First-principles data

r2SCAN+rVV10 run on ordered W0.5Mo0.5Se2 [Pmma], two-dimensional structure, 2 layers finished: mean electron mass = 0.70 m_e
r2SCAN+D3(BJ)-ATM run on KO3Cl phase II finished: mean electron mass = 1.05 m_e
r2SCAN+rVV10 run on Na2Se3 [Cmc2_1] finished: mean electron mass = 0.39 m_e
AM05 run on ordered Cs0.75Rb0.25F [Pm-3m] finished: mean electron mass = 0.43 m_e